First-principles data

chalcopyrite ZnSnN2 (space group I-42d), holes
functional: HSE06 + spin-orbit coupling
Seebeck coefficient α for a doping density of 1e+18/cm³ at 300 K: 609 uV/K
Seebeck coefficient α for a doping density of 1e+19/cm³ at 300 K: 412 uV/K
Seebeck coefficient α for a doping density of 1e+20/cm³ at 300 K: 224 uV/K
Seebeck coefficient α for a doping density of 1e+21/cm³ at 300 K: 78 uV/K